First-principles data

At the DFT (PBEsol) level, orthorhombic As₃CuGe₂ (Imm2) (remark: metallic, and in good metals electrons carry most of the heat; the lattice part leaves out scattering by electrons, so may be too high) shows a min. optical phonon freq. at Γ (imag. as negative) of 63.42 1/cm, an orientation-averaged phonon thermal conductivity at 300 K of 16.29 W m⁻¹ K⁻¹ and an average lattice thermal conductivity of the isotopically pure crystal at 300 K of 16.63 W m⁻¹ K⁻¹.
According to BEEF-vdW, cubic CHfN₃Nb₃ (Pm-3m) has a ΔE_f of -1.0 eV atom⁻¹.